* ZrVWSi6 (Fmm2, No. 42): hybrid DFT (HSE06) (remark: doubtful: it includes the strain energy of another functional's geometry) ΔEf -0.3 eV atom⁻¹
* Mg2SSe (R-3m, No. 166), ε_biax = -2% in the (0001) plane: DFT (r2SCAN) average volume per atom 18 Å^3/atom
* Mg2ZnCdPt2O8 (Imm2, No. 44), -1% uniaxial deformation along [010]: DFT (PBEsol) total energy per atom referenced to zero strain 0.786 meV atom⁻¹, axial stress under uniaxial loading (tensile positive) -2.140 GPa
* TiNb2Mo3 (Cmmm, No. 65): DFT (PBEsol) average volume per atom 16 Å^3/atom